Relaxed structures from a DFT study of these cases:
- C on O's site with added H near the interface of amorphous SiO2 on amorphous InGaZnO4
- C on O's site near the interface of amorphous SiO2 on amorphous InGaZnO4

They can include metastable forms and reference structures, such as a clean host or a free molecule. Learned potentials proposed many of the starting structures, and made any amorphous part.

A periodic cell (CGa20In20O149Si35Zn20, charge +3, net moment 1 μB), relaxed in HSE06:
245
Lattice="11 0 0 0 11 0 0 0 26.3236" pbc="T T T"
O 6.895 4.62 0.041
O 9.576 0.508 0.269
O 6.715 1.921 0.393
O 1.771 7.368 0.399
O 4.667 3.736 0.481
Zn 8.811 2.175 0.578
Ga 6.192 0.208 0.695
Zn 0.365 5.769 0.682
In 5.197 5.753 0.744
O 2.193 2.678 0.767
O 2.159 10.495 0.809
O 9.453 6.182 1.015
O 6.355 7.481 1.277
O 9.49 9.147 1.3
Ga 1.455 8.844 1.458
C 10.617 9.426 1.9
In 2.075 1.191 2.199
O 9.001 3.18 2.221
Zn 2.822 4.038 2.151
In 8.085 6.805 2.336
O 0.897 4.784 2.359
O 6.2 10.727 2.456
O 4.244 5.404 2.619
Zn 5.818 8.821 2.682
Ga 10.64 3.465 2.932
O 10.625 10.123 2.913
O 2.199 8.434 3.085
O 0.362 1.786 3.205
O 5.927 2.739 3.205
O 3.452 10.943 3.191
Zn 7.802 2.459 3.526
O 3.019 2.625 3.519
Ga 5.494 4.446 3.717
Zn 3.552 7.016 3.711
O 7.907 8.435 3.685
O 7.07 5.517 3.765
In 5.069 1.018 4.002
Zn 7.55 10.305 4.048
O 5.119 7.986 4.253
Ga 2.469 9.854 4.258
O 8.537 0.877 4.416
Zn 0.712 5.613 4.356
O 10.307 4.272 4.611
In 9.883 8.011 4.696
In 10.61 0.588 4.78
O 2.455 6.064 4.955
Zn 6.75 7.319 5.16
O 6.036 10.637 5.221
O 1.765 0.399 5.299
Ga 2.6 2.127 5.261
O 4.837 4.562 5.433
In 8.401 4.838 5.481
O 7.298 3.106 5.599
O 10.642 9.667 5.595
O 8.547 6.844 5.82
O 2.858 8.929 5.753
O 4.307 1.773 5.866
O 0.21 6.861 6.024
Zn 4.969 9.219 6.084
O 1.888 3.53 6.26
Ga 3.236 4.92 6.335
O 10.205 1.744 6.464
Ga 1.938 7.45 6.49
In 8.04 1.311 6.554
Zn 10.908 3.542 6.623
Ga 5.681 3.489 6.759
O 6.236 7.934 7.048
O 9.472 4.74 7.333
In 2.063 10.384 7.346
O 8.294 10.4 7.266
O 3.056 6.34 7.459
Zn 10.155 9.682 7.519
O 6.15 1.791 7.64
O 6.642 4.893 7.642
Ga 10.072 6.55 7.55
Ga 4.506 0.947 7.693
O 4.235 10.129 7.691
O 4.024 3.83 7.874
O 2.702 1.283 7.997
O 1.502 8.499 8.035
Ga 7.569 8.864 7.954
O 9.247 8.053 8.207
O 8.506 2.221 8.523
Ga 2.391 2.998 8.48
Zn 5.7 6.623 8.486
O 0.343 10.86 8.488
Zn 10.361 1.523 8.577
Ga 7.944 4.029 8.692
O 0.535 3.21 8.754
O 0.425 6.06 8.758
In 2.281 6.986 9.407
Ga 6.697 1.53 9.517
O 4.32 7.678 9.536
O 6.889 9.244 9.621
O 4.941 0.762 9.715
Ga 10.774 4.647 9.723
O 6.581 3.354 9.941
Zn 4.786 4.094 9.892
O 8.946 4.948 9.945
In 4.763 9.639 9.869
O 3.078 3.011 10.244
Zn 0.858 9.729 10.16
O 6.297 6.199 10.434
O 3.503 5.553 10.566
O 2.81 10.171 10.793
O 7.596 0.782 10.899
O 10.248 10.531 10.879
In 8.323 9.787 11.038
In 3.114 1.159 11.13
O 1.341 8.026 11.054
Ga 7.929 5.887 11.253
Ga 4.768 6.759 11.349
O 0.532 5.005 11.352
O 9.745 2.583 11.466
Zn 2.355 4.301 11.548
O 8.959 7.334 11.697
In 7.725 2.661 11.938
Ga 10.568 1.002 11.991
O 4.763 8.56 12.043
O 1.269 1.696 12.06
O 5.669 2.533 12.343
In 0.114 6.956 12.373
O 7.562 4.671 12.584
Zn 10.55 3.904 12.671
In 2.697 8.953 12.791
O 7.579 9.539 12.932
O 4.558 5.775 13.075
O 3.581 1.178 13.159
O 2.186 6.908 13.366
O 9.895 0.084 13.486
O 2.46 4.225 13.475
Si 5.108 1.591 13.57
Zn 8.501 7.919 13.592
Ga 5.747 9.239 13.571
O 5.914 0.184 13.678
O 10.216 5.558 13.671
O 10.399 8.431 13.71
O 1.346 10.185 13.729
In 5.946 4.296 13.933
Si 3.113 5.68 13.91
Zn 7.876 0.211 14.027
O 8.216 2.14 14.066
In 1.908 2.154 14.094
O 10.839 2.721 14.168
Si 10.832 9.915 14.181
O 6.607 7.766 14.4
O 4.059 9.239 14.518
O 5.129 2.609 14.791
Si 9.462 2.603 15.029
Si 9.748 5.518 15.222
O 8.634 6.706 15.417
O 3.423 5.695 15.487
O 9.096 4.085 15.57
O 6.359 5.34 15.571
Si 6.984 6.778 15.645
O 10.396 10.058 15.747
O 2.042 2.061 16.06
O 0.028 5.776 16.147
Si 4.035 9.721 16.091
O 9.73 1.589 16.25
O 5.388 10.589 16.245
O 7.9 10.824 16.375
O 2.739 10.57 16.499
Si 9.514 0.044 16.669
Si 3.582 5.159 17.02
O 4.364 3.771 17.065
O 6.636 7.473 17.05
O 4.192 8.494 17.108
Si 6.508 0.211 17.2
Si 2.446 1.024 17.195
O 6.296 1.803 17.329
O 2.08 5.009 17.62
Si 0.566 5.566 17.644
Si 4.963 2.55 17.907
Si 5.244 7.543 17.88
O 3.787 1.444 18.021
O 4.452 6.149 17.963
O 9.873 10.788 18.205
O 1.259 0.89 18.287
O 0.545 7.033 18.331
O 10.578 4.569 18.46
O 6.487 10.554 18.672
Si 10.884 0.709 19.088
O 10.051 2.084 19.3
O 5.722 8.122 19.324
O 5.431 3.104 19.364
O 2.593 8.187 19.606
Si 10.345 3.6 19.727
Si 1.185 7.397 19.751
Si 5.887 9.653 19.864
O 4.376 10.023 20.343
O 3.17 3.928 20.362
O 0.188 0.009 20.506
O 1.467 6.021 20.542
O 0.681 3.509 20.611
Si 4.756 3.857 20.598
O 0.199 8.358 20.599
O 9.174 4.187 20.715
O 5.233 5.4 20.77
Si 3.341 8.899 20.857
Si 1.833 4.529 20.996
O 6.796 9.851 21.181
Si 0.611 9.726 21.372
O 4.053 7.709 21.727
O 2.196 9.653 21.721
O 5.071 3.065 21.974
Si 5.011 6.439 21.976
Si 8.882 3.991 22.282
O 6.49 6.954 22.343
O 7.655 2.99 22.51
O 1.971 4.592 22.602
Si 6.75 10.382 22.718
O 8.915 7.985 22.829
O 10.845 9.79 22.791
O 6.121 0.862 22.87
Si 6.194 2.458 22.943
O 10.224 3.519 23.05
O 8.505 5.389 23.104
O 4.401 5.578 23.246
Si 7.822 6.874 23.187
O 8.313 10.53 23.178
Si 9.435 9.408 23.413
O 5.965 9.372 23.681
Si 2.938 5.091 23.753
O 2.315 6.46 24.408
O 5.886 2.962 24.467
Si 10.58 3.539 24.621
O 2.965 3.846 24.813
O 7.493 6.966 24.804
O 0.743 2.469 24.924
O 2.77 9.173 25.029
O 9.637 9.267 25.033
O 2.957 1.046 25.175
O 10.887 5.038 25.243
O 9.152 3.272 25.375
Si 2.789 7.585 25.429
Si 2.267 2.524 25.461
In 6.097 8.474 25.457
In 8.688 5.362 25.589
Si 3.167 10.564 25.813
O 4.341 7.267 25.879
Si 6.006 3.251 26.04
O 7.398 9.974 26.287
Si 9.033 10.082 26.275
O 4.726 10.365 26.267

A periodic cell (CGa20In20O149Si35Zn20, charge +3, net moment 1 μB), relaxed in HSE06:
245
Lattice="11 0 0 0 11 0 0 0 26.3236" pbc="T T T"
O 9.626 0.54 0.1
O 6.889 4.618 0.144
Zn 0.807 5.649 0.279
O 6.517 1.954 0.42
O 4.571 3.945 0.428
O 1.691 7.447 0.416
Ga 6.019 0.216 0.547
Zn 8.785 2.129 0.482
O 2.443 2.261 0.55
O 2.041 10.308 0.629
In 5.344 5.897 0.952
O 6.34 7.698 1.087
O 9.347 9.193 1.297
Ga 1.401 8.845 1.722
Zn 3.023 3.816 1.837
O 1.119 4.504 1.765
O 10.263 6.65 1.846
O 9.026 3.231 2.022
In 1.889 0.984 2.078
In 7.53 8.955 2.143
O 6.081 10.573 2.296
C 10.703 7.54 2.467
Ga 10.721 3.633 2.644
O 4.366 5.36 2.703
O 2.791 8.432 2.887
Zn 4.63 9.32 2.879
O 0.326 1.937 3.046
O 0.833 10.232 2.999
O 6.034 2.844 3.202
O 3.5 10.931 3.183
Zn 7.892 2.375 3.296
O 3.058 2.512 3.343
Zn 3.64 6.879 3.75
In 4.939 1.261 3.87
Ga 5.616 4.518 3.867
O 7.096 5.568 3.99
O 7.961 8.728 4.1
O 10.306 4.621 4.169
Ga 2.226 9.988 4.218
O 8.401 0.823 4.296
O 5.13 8.069 4.313
In 10.57 0.61 4.461
In 9.928 8.055 4.653
Zn 0.831 5.267 5.009
Zn 6.816 7.236 5.042
Zn 7.368 10.318 5.002
Ga 2.512 2.314 5.125
O 2.485 6.201 5.071
O 1.77 0.606 5.336
In 8.57 4.825 5.336
O 5.546 10.853 5.373
O 4.876 4.731 5.547
O 10.627 9.783 5.501
O 4.303 2.118 5.74
O 2.671 9.093 5.736
O 7.278 3.216 5.755
O 8.706 6.851 5.855
O 10.165 1.971 5.96
O 1.837 3.76 6.045
O 0.245 6.989 6.066
Zn 4.776 9.005 6.069
Ga 3.265 5.019 6.424
In 8.217 1.535 6.556
Ga 1.925 7.599 6.561
Ga 5.685 3.574 6.822
O 8.092 10.429 6.927
Ga 4.691 0.769 7.007
O 6.252 7.881 6.98
Zn 10.759 3.129 7.267
O 9.498 4.793 7.333
In 1.948 10.612 7.348
Zn 10.076 9.876 7.369
O 3.022 6.467 7.53
Ga 9.989 6.656 7.472
O 6.141 1.722 7.704
O 4.294 10.092 7.676
O 2.975 1.3 7.923
O 4.04 3.948 7.933
O 6.592 4.899 7.874
Ga 7.534 8.88 7.856
O 9.255 8.241 8.162
O 1.582 8.708 8.176
O 8.897 2.404 8.367
O 0.147 0.045 8.457
Zn 5.741 6.633 8.487
Ga 2.619 2.927 8.627
Ga 8.04 4.044 8.682
O 0.832 3.398 8.831
O 0.337 6.288 8.794
In 2.302 7.002 9.452
O 6.893 9.178 9.542
Zn 9.784 1.126 9.592
Ga 6.452 1.419 9.559
O 4.386 7.625 9.573
Ga 10.883 4.784 9.68
In 4.709 9.602 9.766
Zn 4.962 4.194 9.908
O 6.705 3.222 9.966
O 9.035 4.861 10.023
Zn 0.888 9.648 10.029
O 5.01 0.559 10.213
O 7.902 0.713 10.448
O 3.307 2.939 10.364
O 6.302 6.062 10.516
O 3.512 5.55 10.602
O 2.755 10.105 10.817
O 10.309 10.488 10.909
In 8.365 9.581 10.955
O 1.343 7.973 11.11
In 3.221 1.062 11.241
Ga 7.977 5.815 11.277
O 9.853 2.313 11.428
O 0.608 4.947 11.361
Ga 4.791 6.721 11.393
Zn 2.444 4.235 11.557
O 8.964 7.316 11.672
In 7.818 2.558 11.847
O 1.38 1.63 12.15
O 4.768 8.482 12.097
Ga 10.744 0.834 12.211
O 5.825 2.367 12.375
In 0.195 6.859 12.429
Zn 10.633 3.777 12.586
O 7.669 4.55 12.579
In 2.713 8.897 12.771
O 7.59 9.496 12.841
O 4.628 5.689 13.105
O 3.67 1.119 13.277
O 2.249 6.841 13.392
O 2.516 4.173 13.503
Si 5.214 1.508 13.634
O 10.236 5.432 13.627
Zn 8.52 7.894 13.573
Ga 5.76 9.176 13.581
O 9.926 10.915 13.584
O 5.986 0.089 13.772
O 10.423 8.284 13.793
O 1.354 10.066 13.787
In 6.065 4.228 13.93
Si 3.185 5.622 13.938
Zn 7.929 0.107 14.041
O 8.294 2.037 14
O 10.885 2.594 14.098
In 2.024 2.161 14.163
Si 10.868 9.754 14.29
O 6.7 7.769 14.445
O 4.08 9.189 14.546
O 5.242 2.572 14.816
Si 9.518 2.5 14.985
Si 9.792 5.419 15.188
O 8.686 6.601 15.421
O 9.157 3.977 15.541
O 3.471 5.654 15.517
O 6.384 5.314 15.563
Si 7.048 6.731 15.669
O 10.407 9.911 15.844
O 2.035 2.014 16.124
O 0.094 5.686 16.085
Si 4.057 9.68 16.111
O 9.793 1.483 16.202
O 5.375 10.599 16.274
O 7.908 10.789 16.383
O 2.747 10.509 16.533
Si 9.524 10.967 16.693
Si 3.626 5.129 17.05
O 4.375 3.721 17.096
O 6.705 7.413 17.083
O 4.265 8.457 17.125
Si 6.518 0.188 17.216
Si 2.453 0.958 17.239
O 6.312 1.778 17.384
O 2.117 5.007 17.643
Si 0.597 5.545 17.604
Si 5.307 7.503 17.904
Si 4.962 2.504 17.952
O 4.512 6.109 17.986
O 3.794 1.389 18.055
O 9.85 10.762 18.241
O 1.264 0.812 18.327
O 0.535 7.025 18.262
O 10.591 4.56 18.411
O 6.511 10.509 18.672
Si 10.869 0.691 19.106
O 10.057 2.085 19.251
O 5.382 3.056 19.422
O 5.767 8.089 19.353
O 2.57 8.186 19.548
Si 10.327 3.604 19.677
Si 1.157 7.407 19.689
Si 5.894 9.634 19.872
O 4.369 9.989 20.31
O 3.108 3.907 20.419
O 0.128 0.031 20.549
O 1.428 6.034 20.493
O 0.171 8.377 20.526
O 0.623 3.538 20.62
Si 4.694 3.817 20.642
O 9.113 4.184 20.618
O 5.181 5.357 20.798
Si 3.308 8.887 20.811
Si 1.773 4.56 21.01
O 6.779 9.916 21.186
Si 0.579 9.717 21.355
O 3.974 7.681 21.694
O 2.17 9.657 21.664
O 4.992 3.033 22.027
Si 4.932 6.422 21.973
Si 8.816 3.995 22.18
O 6.407 6.965 22.31
O 7.588 3.004 22.432
O 1.874 4.688 22.618
Si 6.766 10.412 22.733
O 8.855 8.011 22.765
O 10.844 9.727 22.786
O 6.117 0.879 22.983
Si 6.16 2.478 22.977
O 10.164 3.542 22.961
O 8.424 5.399 22.997
Si 7.76 6.91 23.115
O 8.338 10.566 23.144
O 4.311 5.59 23.26
Si 9.416 9.405 23.408
O 6.012 9.338 23.646
Si 2.927 4.928 23.784
O 5.914 3.085 24.48
Si 10.441 3.488 24.545
O 3.012 3.51 24.583
O 7.461 6.938 24.741
O 2.682 0.753 24.803
O 2.276 6.091 24.771
O 2.762 8.957 24.843
O 0.647 2.521 24.934
O 9.591 9.225 25.011
O 8.976 3.157 25.185
O 10.578 5.027 25.231
Si 2.218 2.259 25.272
In 8.468 5.219 25.338
In 6.013 8.486 25.437
Si 2.776 7.468 25.507
Si 3.005 10.383 25.623
O 4.326 7.188 25.905
Si 5.904 3.326 26.073
O 4.587 10.351 26.099
O 7.367 10.086 26.221
Si 9.073 10.078 26.288

A periodic cell (CGa20In20O149Si35Zn20, charge +2), relaxed in HSE06:
245
Lattice="11 0 0 0 11 0 0 0 26.3236" pbc="T T T"
O 7.557 9.93 0.129
Si 9.241 10.071 0.088
O 6.731 2.003 0.327
Zn 0.45 6.306 0.312
O 1.736 7.869 0.29
O 9.603 0.564 0.454
Zn 8.842 2.242 0.549
Ga 6.317 0.257 0.643
O 4.518 3.667 0.579
O 2.05 10.609 0.608
In 5.019 5.821 0.71
O 2.022 2.664 0.776
O 10.077 9.083 1.095
O 6.034 7.656 1.353
Ga 0.89 9.202 1.374
In 1.874 1.061 2.106
Zn 2.988 3.803 2.146
O 9.106 3.234 2.216
C 0.067 6.731 2.249
In 7.952 6.787 2.187
O 6.333 10.781 2.409
Zn 5.286 9.05 2.605
O 4.395 5.301 2.673
O 1.236 4.506 2.789
O 0.78 7.647 2.787
Ga 10.712 3.469 3.032
O 10.122 6.303 2.997
O 1.062 10.205 2.986
O 6.089 2.648 3.099
O 3.864 10.332 3.197
O 0.437 1.817 3.358
O 3.249 2.126 3.375
Zn 7.981 2.289 3.462
Ga 5.71 4.32 3.661
O 8.233 8.286 3.661
Zn 7.661 10.116 3.76
In 5.153 0.936 3.878
O 7.142 5.504 3.864
Zn 4.111 6.674 4.063
O 8.735 0.631 4.208
Ga 2.417 9.922 4.202
O 5.365 8.02 4.327
Zn 1.019 5.154 4.638
In 10.104 7.814 4.628
In 10.751 0.407 4.692
O 10.292 4.077 4.777
O 2.712 6.005 5.081
Zn 7.035 7.285 5.117
Ga 2.729 2.072 5.185
O 6.348 10.707 5.181
O 1.939 0.378 5.373
O 7.422 2.795 5.43
O 4.931 4.386 5.362
O 2.837 8.781 5.508
O 10.766 9.506 5.545
In 8.387 4.665 5.593
O 4.446 1.737 5.84
O 8.775 6.697 5.866
Zn 5.197 9.287 5.943
O 1.96 3.528 6.029
O 0.388 6.665 5.957
In 8.034 0.946 6.341
O 10.231 1.466 6.443
Ga 3.429 4.786 6.427
Ga 2.102 7.34 6.41
Ga 5.819 3.17 6.547
Zn 10.925 3.275 6.569
O 6.357 7.874 7.008
O 6.869 4.53 7.342
In 2.156 10.28 7.278
O 9.608 4.558 7.405
Ga 10.151 6.406 7.428
O 8.409 10.227 7.387
O 3.387 6.336 7.487
Zn 10.271 9.501 7.475
O 4.295 10.026 7.52
O 6.244 1.569 7.592
Ga 4.564 0.83 7.719
O 4.038 3.721 7.902
O 1.614 8.368 7.912
O 2.778 1.192 8.032
Ga 7.694 8.666 8.034
Zn 5.165 6.943 8.194
O 9.382 7.885 8.243
Zn 10.373 1.311 8.501
O 8.562 2.035 8.518
O 0.455 10.695 8.474
Ga 2.465 2.881 8.599
Ga 8.045 3.86 8.614
O 0.608 3.068 8.743
O 0.536 5.927 8.664
Ga 6.849 1.413 9.421
In 2.214 6.968 9.42
Ga 10.782 4.555 9.622
O 4.213 7.779 9.643
O 5.011 0.665 9.695
O 6.947 9.087 9.674
Zn 4.911 4.164 9.842
O 6.648 3.241 9.876
O 8.945 4.875 9.903
In 4.879 9.634 10.066
Zn 0.905 9.769 10.2
O 3.189 2.99 10.321
O 6.166 6.023 10.379
O 3.438 5.57 10.543
O 10.261 10.555 10.848
O 7.569 0.681 10.927
O 2.851 10.166 10.931
O 1.28 8.034 11.025
Ga 7.861 5.828 11.139
In 8.378 9.714 11.059
In 3.179 1.156 11.21
O 0.498 4.974 11.29
Ga 4.733 6.72 11.342
O 9.705 2.562 11.451
Zn 2.336 4.296 11.53
O 8.88 7.286 11.652
In 7.668 2.625 11.863
Ga 10.564 1.015 11.972
O 1.278 1.683 12.055
O 4.808 8.53 12.081
O 5.624 2.495 12.337
In 0.072 6.933 12.312
O 7.546 4.642 12.533
Zn 10.469 3.918 12.612
In 2.696 8.957 12.839
O 7.587 9.508 12.95
O 4.544 5.76 13.075
O 3.569 1.178 13.254
O 2.177 6.912 13.333
O 9.894 0.081 13.459
O 2.435 4.236 13.467
Si 5.114 1.584 13.609
O 10.191 5.561 13.649
Zn 8.465 7.847 13.569
O 10.355 8.417 13.642
Ga 5.759 9.227 13.606
O 5.91 0.167 13.681
O 1.317 10.145 13.785
In 5.97 4.295 13.917
Si 3.095 5.684 13.902
Zn 7.879 0.212 13.957
O 8.194 2.134 14.027
In 1.868 2.187 14.087
O 10.81 2.74 14.121
Si 10.786 9.886 14.167
O 6.592 7.757 14.436
O 4.063 9.254 14.545
O 5.209 2.608 14.817
Si 9.44 2.592 14.986
Si 9.734 5.501 15.204
O 8.622 6.688 15.419
O 9.071 4.071 15.54
O 3.381 5.726 15.484
O 6.343 5.332 15.573
Si 6.974 6.764 15.672
O 10.283 10.005 15.717
O 2.038 2.095 16.047
O 0.014 5.747 16.126
Si 4.028 9.76 16.112
O 9.734 1.567 16.189
O 5.346 10.676 16.277
O 7.847 10.873 16.419
O 2.718 10.593 16.508
Si 9.466 0.041 16.651
O 4.318 3.798 17.045
Si 3.543 5.191 17.019
O 6.634 7.45 17.082
O 4.213 8.533 17.122
Si 2.429 1.058 17.186
Si 6.469 0.268 17.253
O 6.262 1.858 17.431
O 2.046 5.049 17.633
Si 0.527 5.595 17.641
Si 4.907 2.612 17.948
Si 5.236 7.557 17.9
O 3.747 1.488 18.038
O 4.422 6.174 17.962
O 9.861 10.809 18.181
O 1.232 0.923 18.255
O 0.489 7.082 18.276
O 10.533 4.632 18.483
O 6.455 10.572 18.708
Si 10.852 0.769 19.044
O 10.03 2.146 19.21
O 5.701 8.134 19.345
O 5.293 3.232 19.398
O 2.516 8.196 19.581
Si 10.276 3.639 19.733
Si 1.071 7.476 19.716
Si 5.828 9.67 19.889
O 4.296 10.044 20.277
O 3.068 4.169 20.424
O 0.146 0.137 20.487
O 0.092 8.5 20.486
Si 4.649 3.994 20.646
O 1.245 6.125 20.579
O 0.592 3.583 20.661
O 9.041 4.119 20.677
Si 3.255 8.94 20.819
O 5.238 5.495 20.864
Si 1.69 4.664 21.064
O 6.675 9.844 21.242
Si 0.534 9.824 21.318
O 3.949 7.776 21.724
O 2.115 9.718 21.658
O 4.896 3.139 21.991
Si 4.932 6.541 22.052
Si 8.713 4.098 22.256
O 6.331 7.141 22.534
O 7.471 3.133 22.586
O 1.807 4.749 22.674
O 10.778 9.883 22.724
Si 6.701 10.479 22.745
O 6.007 0.935 22.763
O 8.387 5.57 22.833
O 8.787 8.158 22.846
Si 6.021 2.521 22.952
O 10.034 3.674 23.095
O 8.278 10.723 23.086
Si 7.763 6.984 23.22
O 4.254 5.675 23.277
Si 9.364 9.575 23.384
Si 2.783 5.278 23.814
O 6.015 9.557 23.856
O 2.194 6.685 24.434
O 5.61 2.892 24.484
Si 10.417 3.822 24.649
O 2.919 9.417 24.824
O 0.598 2.758 24.939
O 2.803 4.087 24.937
O 7.527 7.015 24.854
O 9.651 9.49 24.965
O 2.865 1.253 25.069
O 10.699 5.359 25.209
Si 2.785 7.882 25.351
Si 2.126 2.681 25.476
O 9.053 3.557 25.51
In 6.166 8.512 25.558
Si 3.17 10.776 25.715
O 4.284 7.371 25.792
Si 5.829 3.246 26.035
In 8.522 5.549 26.101
O 6.589 4.7 26.193
O 4.694 10.64 26.305

A periodic cell (CGa20In20O149Si35Zn20, charge +5, net moment 1 μB), relaxed in HSE06:
245
Lattice="11 0 0 0 11 0 0 0 26.3236" pbc="T T T"
O 6.766 4.584 0.086
O 9.569 0.391 0.185
Zn 8.739 2.029 0.223
O 6.59 1.884 0.259
O 4.522 3.743 0.344
Ga 6.059 0.153 0.489
O 1.739 7.418 0.511
O 2.228 2.394 0.591
Zn 0.323 5.911 0.68
In 5.117 5.769 0.817
O 2.319 10.35 0.774
O 6.459 7.373 1.152
O 9.664 9.001 1.223
O 9.389 6.141 1.313
O 9.031 3.119 1.796
Zn 3.009 3.795 1.783
Ga 2.225 8.738 1.764
O 1.038 4.588 1.981
In 1.951 1.042 2.082
O 5.8 10.652 2.177
O 3.79 8.101 2.346
Ga 10.66 3.394 2.5
C 9.303 9.01 2.455
O 4.342 5.107 2.645
In 7.796 6.542 2.587
Zn 5.613 8.793 2.574
O 0.133 1.567 2.819
O 8.248 9.561 2.814
Zn 7.776 2.592 3.119
O 3.282 0.13 3.343
O 5.845 2.503 3.252
O 1.22 9.158 3.274
O 7.343 4.72 3.504
O 2.499 2.869 3.596
Ga 5.556 4.221 3.769
Zn 3.966 6.817 3.756
O 5.96 7.25 3.813
In 5.239 0.677 3.912
Zn 1.469 4.666 4.03
O 10.559 4.099 4.25
In 10.437 8.268 4.192
O 8.361 1.265 4.478
Ga 2.36 10.04 4.454
O 8.661 6.957 4.573
In 10.528 0.994 4.681
Zn 7.973 10.361 4.777
O 2.574 6.021 4.862
O 6.096 10.016 4.884
In 8.845 4.899 5.136
O 9.944 10.03 5.234
Ga 2.633 2.059 5.265
Zn 6.954 7.525 5.369
O 3.247 8.729 5.354
O 1.591 0.42 5.5
O 4.93 4.579 5.478
O 4.321 1.485 5.689
O 0.318 7.356 5.815
O 7.499 3.6 5.992
Zn 4.945 9.27 6.233
O 2.002 3.576 6.276
Ga 3.305 4.984 6.33
Ga 2.114 7.566 6.272
O 10.253 1.961 6.445
In 8.182 1.765 6.637
Zn 0.018 3.642 6.861
Ga 5.881 3.866 6.906
O 9.781 5.198 7.007
O 6.365 8.047 7.101
O 8.061 10.72 7.146
Zn 10.044 10.12 7.21
O 3.011 6.428 7.415
Ga 10.368 6.921 7.388
Ga 4.558 1.11 7.557
O 6.151 2.067 7.622
O 4.271 10.285 7.682
O 9.27 8.333 7.774
O 1.657 8.671 7.787
O 2.778 1.55 7.939
O 4.103 4.017 7.923
In 2.011 10.662 7.859
O 6.621 5.172 8.033
Ga 7.617 9.141 7.965
Ga 2.44 3.244 8.474
O 0.037 10.979 8.603
O 8.499 2.428 8.715
Zn 5.866 6.878 8.695
O 0.644 3.588 8.781
O 0.416 6.524 8.863
Ga 7.846 4.173 8.98
In 2.366 7.285 9.322
Ga 6.653 1.685 9.507
O 4.971 0.916 9.611
Zn 9.943 1.381 9.62
O 4.399 7.89 9.561
Ga 10.855 4.996 9.674
O 6.964 9.353 9.66
Zn 4.765 4.304 9.846
In 4.766 9.865 9.865
O 9.017 5.128 9.982
O 2.578 10.475 10.006
O 6.511 3.445 10.168
O 3.081 3.182 10.285
Zn 0.688 9.841 10.303
O 3.501 5.765 10.559
O 6.357 6.4 10.637
O 7.607 0.885 10.864
In 3.009 1.254 10.944
O 10.205 10.812 11.056
O 1.441 8.255 11.167
In 8.309 9.878 11.174
O 0.559 5.163 11.363
Ga 8.014 6.025 11.35
Ga 4.751 6.9 11.415
O 9.861 2.508 11.479
Zn 2.393 4.479 11.574
O 9.046 7.485 11.741
In 7.789 2.623 12.049
O 4.689 8.637 12.139
O 4.175 0.341 12.315
O 1.479 1.675 12.322
Ga 10.729 1.113 12.442
In 0.194 7.058 12.426
Zn 10.612 3.981 12.63
O 7.663 4.674 12.561
O 5.775 2.536 12.828
In 2.751 9.021 13.028
O 7.584 9.572 13.038
O 4.513 5.789 13.083
Si 4.941 1.224 13.455
O 2.374 4.343 13.528
O 2.188 6.995 13.453
O 10.223 5.588 13.647
O 9.89 0.027 13.692
Zn 8.543 7.962 13.676
Ga 5.76 9.228 13.675
In 5.953 4.378 13.773
O 10.444 8.407 13.868
O 1.342 10.22 13.859
O 5.976 0.126 14.037
Si 3.091 5.752 13.976
O 8.252 2.136 14.116
O 10.824 2.632 14.069
Zn 7.897 0.199 14.287
O 6.602 7.646 14.336
In 1.995 2.325 14.368
Si 10.86 9.88 14.377
O 3.967 1.907 14.495
O 4.093 9.212 14.667
Si 9.507 2.585 15.066
Si 9.8 5.532 15.214
O 8.625 6.655 15.429
O 6.388 5.202 15.5
O 3.469 5.78 15.528
O 9.217 4.077 15.585
Si 6.97 6.677 15.609
O 10.429 10.005 15.935
O 0.104 5.827 16.084
Si 4.018 9.679 16.246
O 9.76 1.564 16.274
O 1.691 2.006 16.313
O 5.412 10.437 16.474
O 7.916 10.849 16.46
O 2.748 10.581 16.59
Si 9.537 0.045 16.792
O 4.331 3.728 16.884
Si 3.597 5.152 17.032
O 6.569 7.382 16.984
O 4.099 8.382 17.184
Si 6.514 0.225 17.295
Si 2.365 0.993 17.341
O 6.218 1.811 17.27
O 2.096 5.022 17.613
Si 0.592 5.618 17.609
Si 4.907 2.59 17.878
Si 5.233 7.483 17.898
O 4.511 6.048 18.026
O 3.729 1.509 18.074
O 0.57 7.098 18.257
O 9.837 10.796 18.331
O 10.573 4.626 18.376
O 1.313 0.682 18.529
O 6.554 10.668 18.805
Si 10.868 0.701 19.219
O 10.109 2.121 19.215
O 5.385 3.279 19.263
O 5.79 8.138 19.277
Si 10.371 3.641 19.64
O 2.589 8.237 19.578
Si 1.159 7.48 19.698
Si 5.916 9.645 19.871
O 3.215 4.148 20.421
O 4.42 9.997 20.381
O 0.724 3.572 20.503
O 1.382 6.109 20.508
O 0.173 8.469 20.507
Si 4.796 3.961 20.59
O 9.149 4.158 20.578
O 0.03 0.096 20.702
O 5.386 5.457 20.895
Si 3.309 8.922 20.852
Si 1.798 4.638 20.983
O 6.856 9.781 21.189
Si 0.576 9.758 21.409
O 3.953 7.697 21.724
O 2.176 9.723 21.683
O 5.113 3.007 21.859
Si 8.815 3.994 22.139
Si 4.934 6.469 22.067
O 7.697 2.86 22.396
O 1.83 4.688 22.588
O 6.29 7.187 22.622
Si 6.86 10.433 22.644
O 8.213 5.364 22.768
O 8.845 7.936 22.782
O 6.136 0.829 22.903
Si 6.215 2.459 22.883
O 10.872 9.651 22.854
O 10.182 3.703 22.953
O 4.278 5.539 23.247
Si 7.763 6.824 23.183
O 8.358 10.472 23.217
Si 9.448 9.286 23.442
O 5.927 9.361 23.614
Si 2.846 4.976 23.769
O 5.87 3.025 24.367
Si 10.436 3.654 24.543
O 2.909 3.581 24.61
O 2.234 6.214 24.647
O 7.562 6.869 24.815
O 2.659 0.823 24.916
O 0.551 2.533 24.893
O 2.663 9.004 24.912
O 9.594 9.088 25.044
O 8.968 3.328 25.183
Si 2.108 2.335 25.281
O 10.694 5.112 25.279
Si 2.72 7.48 25.49
In 6.143 8.306 25.537
Si 3.088 10.421 25.617
O 4.317 7.207 25.826
O 4.715 10.32 25.825
In 8.616 5.342 25.897
Si 5.902 3.252 25.961
O 7.373 9.914 26.202
Si 9.03 9.953 26.274
